Simulation summary

crystal  case  method  remark  electronic free energy relative to its polar form with 10×10¹³ holes per cm² [meV per 4-atom cell]  electronic free energy relative to its polar form with 3×10¹³ holes per cm² [meV per 4-atom cell]  electronic free energy relative to its polar form with 1×10¹³ holes per cm² [meV per 4-atom cell]  electronic free energy relative to its polar form with no carriers [meV per 4-atom cell]  electronic free energy relative to its polar form with 1×10¹³ electrons per cm² [meV per 4-atom cell]  electronic free energy relative to its polar form with 3×10¹³ electrons per cm² [meV per 4-atom cell]
SnS-type monolayer of GeSe at the transition state of uniform polarization reversal  doped by two symmetric gates, carriers at 300 K, atoms held fixed  r²SCAN+rVV10  not checked against measurements  341.48  376.75  386.67  391.76  374.46  341.37